Calculated properties

We ran r2SCAN on a neutral Nb vacancy defect (site 5 of 5) in WNb11 (Immm) (36-atom cell) (remark: doubtful: the result may have an error that comes from the set-up or the analysis) and found that its mean outward relaxation of the nearest neighbours around the defect is -0.042 Å.
When a neutral Cu-on-Si antisite in InCu6Si (Pmm2) (32-atom cell) is calculated with r2SCAN, the mean outward relaxation of the nearest neighbours around the defect is 0.015 Å and the maximum atomic displacement in the host lattice is 0.046 Å.
We ran r2SCAN on a neutral Sb vacancy (site 2 of 6) in InAl5Sb6 (Pm) (24-atom cell) and found that its mean outward relaxation of the nearest neighbours around the defect is -0.100 Å and its maximum atomic displacement in the host lattice is 0.939 Å.
When a neutral Fe vacancy defect (site 1 of 3) in Ga3Fe3Mn2 (Pmmm) (32-atom cell) is calculated with r2SCAN, the mean outward relaxation of the nearest neighbours around the defect is -0.018 Å and the maximum atomic displacement in the host lattice is 0.046 Å.
When a neutral O vacancy defect in Bi2YbO4Cl (P4/mmm) (32-atom cell) is calculated with r2SCAN, the mean outward relaxation of the nearest neighbours around the defect is 0.183 Å and the maximum atomic displacement in the host lattice is 0.237 Å.
When a neutral Ni vacancy defect (site 1 of 3) in Ni3CoGe4 (Pm) (32-atom cell) is calculated with r2SCAN, the mean outward relaxation of the nearest neighbours around the defect is -0.034 Å and the maximum atomic displacement in the host lattice is 0.186 Å.
When a neutral O vacancy defect (site 4 of 8) in MoW3O8 (Cm) (36-atom cell) is calculated with r2SCAN, the mean outward relaxation of the nearest neighbours around the defect is -0.522 Å and the maximum atomic displacement in the host lattice is 0.856 Å.
We ran r2SCAN on a neutral Cu-on-Pd antisite (site 2 of 4) in Zr2Pd9Cu (P4/mmm) (24-atom cell) and found that its mean outward relaxation of the nearest neighbours around the defect is -0.009 Å and its maximum atomic displacement in the host lattice is 0.068 Å.
We ran PBEsol on a neutral Cd-on-Hg antisite (site 4 of 6) in Hg6CdTe7 (P1) (28-atom cell) and found that its mean outward relaxation of the nearest neighbours around the defect is -0.005 Å and its maximum atomic displacement in the host lattice is 0.010 Å.
When a neutral Co-on-Ni antisite (site 3 of 3) in Ni5CoFe2 (Pbam) (32-atom cell) is calculated with r2SCAN, the mean outward relaxation of the nearest neighbours around the defect is 0.001 Å and the maximum atomic displacement in the host lattice is 0.025 Å.
When a neutral Pt-on-Si antisite in ZnPt2LaSi (P4/nmm) (30-atom cell) is calculated with r2SCAN, the mean outward relaxation of the nearest neighbours around the defect is 0.170 Å and the maximum atomic displacement in the host lattice is 0.664 Å.
We ran r2SCAN on a neutral Al vacancy defect (next to 6 Al, 4 Ir and 4 Pt) in Al4NiPtIr2 (P4mm) (32-atom cell) and found that its mean outward relaxation of the nearest neighbours around the defect is -0.032 Å and its maximum atomic displacement in the host lattice is 0.122 Å.
When a neutral Fe vacancy defect (site 1 of 6) in ZnFe14Mn (Cmmm) (32-atom cell) is calculated with r2SCAN, the mean outward relaxation of the nearest neighbours around the defect is -0.138 Å and the maximum atomic displacement in the host lattice is 0.199 Å.
When a neutral Mg-on-Co antisite in CoRuMg2Sb2 (C2/c) (24-atom cell) is calculated with PBEsol, the mean outward relaxation of the nearest neighbours around the defect is 0.080 Å and the maximum atomic displacement in the host lattice is 0.192 Å.
When a neutral In vacancy (next to 2 Hf, 4 In and 6 Ti) in HfTi5In6 (Immm) (36-atom cell) is calculated with r2SCAN, the mean outward relaxation of the nearest neighbours around the defect is -0.035 Å and the maximum atomic displacement in the host lattice is 0.127 Å.
We ran r2SCAN on a neutral Nb vacancy in Ba2NbN3 (C2/c) (24-atom cell) and found that its mean outward relaxation of the nearest neighbours around the defect is 0.384 Å and its maximum atomic displacement in the host lattice is 0.632 Å.
We ran r2SCAN on a neutral Al vacancy defect in AlSr3O (Pm-3m) (40-atom cell) and found that its mean outward relaxation of the nearest neighbours around the defect is 0.080 Å and its maximum atomic displacement in the host lattice is 0.080 Å.
When a neutral Te vacancy (site 1 of 3) in Cd5ZnSe3Te3 (P3m1) (36-atom cell) is calculated with HSE06, the mean outward relaxation of the nearest neighbours around the defect is -0.349 Å and the maximum atomic displacement in the host lattice is 0.665 Å.
When a neutral Al vacancy (site 3 of 5) in Ti3CoAl8 (P2/m) (24-atom cell) is calculated with r2SCAN, the mean outward relaxation of the nearest neighbours around the defect is -0.026 Å and the maximum atomic displacement in the host lattice is 0.109 Å.
We ran r2SCAN on a neutral Ga-on-Mn antisite in Ga2Co3Mn (P-3m1) (36-atom cell) (remark: doubtful) and found that its mean outward relaxation of the nearest neighbours around the defect is -0.036 Å and its maximum atomic displacement in the host lattice is 0.078 Å.
We ran r2SCAN on a neutral Mn-on-Mg antisite (next to 2 Ga and 10 Mg) in GaMnMg14 (P-6m2) (48-atom cell) and found that its mean outward relaxation of the nearest neighbours around the defect is -0.060 Å and its maximum atomic displacement in the host lattice is 0.086 Å.
We ran r2SCAN+D3(BJ) on a neutral S vacancy defect (site 2 of 3) in Sn2Hf3S3Se7 (P3m1) (45-atom cell) and found that its mean outward relaxation of the nearest neighbours around the defect is 0.349 Å and its maximum atomic displacement in the host lattice is 0.368 Å.
We ran r2SCAN on a neutral Y-on-Mg antisite in Mg3Y3PtSi2 (P-62m) (27-atom cell) and found that its mean outward relaxation of the nearest neighbours around the defect is 0.053 Å and its maximum atomic displacement in the host lattice is 0.089 Å.
We ran r2SCAN on a neutral O vacancy defect (site 5 of 10) in WHfO5 (Pm) (28-atom cell) (remark: doubtful: the result may have an error that comes from the set-up or the analysis) and found that its mean outward relaxation of the nearest neighbours around the defect is 0.669 Å.
We ran r2SCAN on a neutral Zn-on-Ge antisite in ZnAg2GeTe4 (I-42m) (32-atom cell) and found that its mean outward relaxation of the nearest neighbours around the defect is -0.003 Å and its maximum atomic displacement in the host lattice is 0.138 Å.
When a neutral Cu-on-Sb antisite in EuCuSb (P63/mmc) (24-atom cell) is calculated with PBEsol, the mean outward relaxation of the nearest neighbours around the defect is -0.103 Å and the maximum atomic displacement in the host lattice is 0.103 Å.
When a neutral Cd vacancy (next to 1 S and 3 Se) in Cd2Zn3S3Se2 (Cm) (30-atom cell) is calculated with r2SCAN, the mean outward relaxation of the nearest neighbours around the defect is -0.276 Å and the maximum atomic displacement in the host lattice is 0.320 Å.
When a neutral Sb-on-In antisite (site 1 of 2) in Pd12In3Sb (P4/mmm) (32-atom cell) is calculated with r2SCAN, the mean outward relaxation of the nearest neighbours around the defect is -0.006 Å and the maximum atomic displacement in the host lattice is 0.023 Å.
We ran r2SCAN on a neutral S vacancy defect (next to 3 Cd and 1 Mg) in ZnCd6MgS8 (P-42m) (32-atom cell) and found that its mean outward relaxation of the nearest neighbours around the defect is -0.256 Å and its maximum atomic displacement in the host lattice is 0.709 Å.
We ran r2SCAN on a neutral N vacancy defect (site 1 of 4) in Ga3B5N4As4 (Cm) (32-atom cell) and found that its mean outward relaxation of the nearest neighbours around the defect is 0.244 Å and its maximum atomic displacement in the host lattice is 0.646 Å.
When a neutral Fr vacancy in FrTl2Cl3 (I4/mmm) (30-atom cell) is calculated with r2SCAN, the mean outward relaxation of the nearest neighbours around the defect is -0.079 Å and the maximum atomic displacement in the host lattice is 0.218 Å.
When a neutral Sc vacancy defect (site 2 of 2) in TiSc3N4 (Cmmm) (32-atom cell) is calculated with r2SCAN, the mean outward relaxation of the nearest neighbours around the defect is 0.091 Å and the maximum atomic displacement in the host lattice is 0.165 Å.